{"formula": "two-step (AB) thermal ALD of Rh on single-crystal Rh(100), A = Rh(CH₂CHCH₂)(CO)₂, B = O₃", "case": "doses: 10 Pa for 2 s then 100 Pa for 10 s, with 5 s purges", "xc": "a mean-field microkinetic model on RPBE//rev-vdW-DF2 (worse than guessing on published processes)", "remark": "this model missed its lab check; the model has no sink for the precursor's carbon, so any that stays limits growth; saturation is unsure, as dense layers rebuild the surface; self-limited growth; the outcome rests on a by-product's vapour pressure, which is very unsure", "net growth per cycle (GPC) of Rh at 400 °C [atoms/nm²]": 0.97}